DFT results

Crystal  Symmetry  Method  Mean atomic volume [Å3/atom]
ZnAl₃Sb₄  P4̄3m  r2SCAN+rVV10  28.8
Pb₂InNbO₆ (lead indium niobate)  Imm2  DFT-HSE06  14.3